compound & symmetry & case & functional & remark & result \\
\hline
W & Im-3m, #229 & He interstitial at the 1/2⟨111⟩ 71° mixed dislocation, Burgers vector 1/2⟨111⟩, line along ⟨111⟩, glide plane (110), one defect per 8.2 Å of line & r²SCAN on PBEsol geometries & this method missed its lab check & dislocation binding energy E$_{b}$ (E$_{b}$ > 0 means attraction) 3.07 eV \\
Mo & Im-3m, #229 & substitutional Ga on the Mo site at the 1/2⟨111⟩ screw dislocation, Burgers vector 1/2⟨111⟩, line along ⟨111⟩, one defect per 8.1 Å of line & DFT (PBEsol) & the same calculation in r2SCAN missed its lab check in other metals & dislocation binding energy E$_{b}$ (E$_{b}$ > 0 means attraction) 0.53 eV \\
GaN & P63mc & Cr on Ga's site at the threading edge (a-type) dislocation, Burgers vector 1/3⟨11-20⟩, line along [0001], glide plane (1-100), core structure: 5/7 ring, one defect per 10.4 Å of line & DFT (r2SCAN) & this method missed its lab check in Si & defect–dislocation binding energy at E$_{F}$ = E$_{V}$ + 1.14 eV, positive for attraction 0.81 eV; defect–dislocation binding energy at E$_{F}$ = E$_{V}$ + 1.99 eV, positive for attraction 1.49 eV \\
Si & Fd-3m, #227 & nitrogen interstitial at the Lomer edge dislocation, Burgers vector 1/2⟨110⟩, line along ⟨110⟩, glide plane (001), core structure: 5/7 ring, one defect per 15.4 Å of line & DFT (r2SCAN) & this method missed its lab check; the crystal between the cell's cores is strongly sheared & segregation energy from the bulk (charge state 0) to the dislocation core (charge state -1), Fermi level at mid-gap, sign chosen so that positive means attraction 1.88 eV; binding energy to the dislocation in charge state +1 (positive = attractive) 1.77 eV; binding energy to the dislocation in charge state -1 (positive = attractive) 2.06 eV \\
SiC & P63mc & interstitial Si at the Si core of the basal 30° Shockley partial, 4H polytype, Burgers vector 1/3⟨1-100⟩, line along ⟨11-20⟩, glide plane (0001), core structure: glide set, with its core atoms paired along the line, one defect per 12.3 Å of line & HSE06 on r²SCAN geometries & the same calculation in r2SCAN missed its lab check in Si & defect–dislocation binding energy at E$_{F}$ = E$_{V}$ + 0.72 eV, positive for attraction 1.75 eV; defect–dislocation binding energy at E$_{F}$ = E$_{V}$ + 2.96 eV, positive for attraction 3.14 eV \\
Ru & P6$_{3}$/mmc, #194 & Cr_Ru at the prismatic ⟨a⟩ edge dislocation, Burgers vector 1/3⟨11-20⟩, line along [0001], glide plane (1-100), one defect per 8.5 Å of line & r²SCAN on PBEsol geometries & this method missed its lab check in other metals & dislocation binding energy E$_{b}$ (E$_{b}$ > 0 means attraction) 0.46 eV \\
Ge & Fd-3m, #227 & P_Ge at the 30° Shockley partial, Burgers vector 1/6⟨112⟩, line along ⟨110⟩, glide plane (111), core structure: glide set, with its core atoms paired along the line, one defect per 16.1 Å of line & HSE06 on r²SCAN geometries & the same calculation in r2SCAN missed its lab check in Si; an electronic state is unsure & binding energy to the dislocation in charge state +1 (positive = attractive) 0.30 eV \\
GaAs & F-43m, #216 & V_As at the Ga core of the 30° Shockley partial dislocation, Burgers vector 1/6⟨112⟩, line along ⟨110⟩, glide plane (111), core structure: glide set, with its core atoms paired along the line, one defect per 16.0 Å of line & DFT (r2SCAN) & this method missed its lab check in Si; includes the potential of a charged line, which depends on the cell & defect–dislocation binding energy at E$_{F}$ = E$_{V}$ + 0.18 eV, positive for attraction 1.11 eV; defect–dislocation binding energy at E$_{F}$ = E$_{V}$ + 0.88 eV, positive for attraction 0.98 eV \\
AlN & P6$_{3}$mc, #186 & In_Al at a c-type screw threading dislocation, Burgers vector [0001], line along [0001], lowest core structure found, one defect per 10.0 Å of line & DFT (r2SCAN) & this method missed its lab check in Si & defect–dislocation binding energy at E$_{F}$ = E$_{V}$ + 1.18 eV, positive for attraction 2.16 eV; defect–dislocation binding energy at E$_{F}$ = E$_{V}$ + 3.33 eV, positive for attraction 2.73 eV \\
Cu & Fm-3m & Pt on Cu's site at the 1/2⟨110⟩ 60° dislocation, Burgers vector 1/2⟨110⟩, line along ⟨110⟩, glide plane (111), one defect per 7.6 Å of line & r²SCAN on PBEsol geometries & this method missed its lab check & dislocation binding energy E$_{b}$ (E$_{b}$ > 0 means attraction) 0.15 eV \\
Ir & Fm-3m & Zn on Ir's site at the 1/2⟨110⟩ 60° dislocation, Burgers vector 1/2⟨110⟩, line along ⟨110⟩, glide plane (111), one defect per 8.1 Å of line & DFT (PBEsol) & the same calculation in r2SCAN missed its lab check in other metals & dislocation binding energy E$_{b}$ (E$_{b}$ > 0 means attraction) 0.53 eV \\
Rh & Fm-3m, #225 & interstitial H at the 60° dislocation with Burgers vector b = 1/2⟨110⟩, Burgers vector 1/2⟨110⟩, line along ⟨110⟩, glide plane (111), one defect per 8.0 Å of line & DFT (PBEsol) & the same calculation in r2SCAN missed its lab check in other metals & dislocation binding energy E$_{b}$ (E$_{b}$ > 0 means attraction) 0.24 eV \\
Al & Fm-3m, #225 & interstitial B at the 60° dislocation with Burgers vector b = 1/2⟨110⟩, Burgers vector 1/2⟨110⟩, line along ⟨110⟩, glide plane (111), one defect per 8.5 Å of line & RPBE on PBEsol geometries & the same calculation in r2SCAN missed its lab check & dislocation binding energy E$_{b}$ (E$_{b}$ > 0 means attraction) 0.49 eV \\
GaP & F-43m, #216 & O interstitial at the P-core Lomer dislocation, Burgers vector 1/2⟨110⟩, line along ⟨110⟩, glide plane (001), core structure: 5/7 ring, one defect per 15.4 Å of line & DFT (r2SCAN) & this method missed its lab check in Si; the crystal between the cell's cores is strongly sheared & binding energy to the dislocation in charge state 0 (positive = attractive) 1.35 eV; binding energy to the dislocation in charge state -2 (positive = attractive) 2.95 eV \\
Nb & Im-3m, #229 & substitutional Ag on the Nb site at the 1/2⟨111⟩ screw dislocation, Burgers vector 1/2⟨111⟩, line along ⟨111⟩, one defect per 8.5 Å of line & DFT (PBEsol) & the same calculation in r2SCAN missed its lab check in other metals; only the best place tried, as it's hardly bound or is repelled & dislocation binding energy E$_{b}$ (E$_{b}$ > 0 means attraction) -0.09 eV \\
Ta & Im-3m, #229 & substitutional Si on the Ta site at the 1/2⟨111⟩ screw dislocation, Burgers vector 1/2⟨111⟩, line along ⟨111⟩, one defect per 8.5 Å of line & DFT (PBEsol) & the same calculation in r2SCAN missed its lab check & dislocation binding energy E$_{b}$ (E$_{b}$ > 0 means attraction) 0.50 eV \\
C & Fd-3m, #227 & B_C at the 30° Shockley partial, Burgers vector 1/6⟨112⟩, line along ⟨110⟩, glide plane (111), core structure: glide set, with its core atoms paired along the line, one defect per 10.1 Å of line & HSE06 on r²SCAN geometries & the same calculation in r2SCAN missed its lab check in Si & binding energy to the dislocation in charge state -1 (positive = attractive) 0.56 eV \\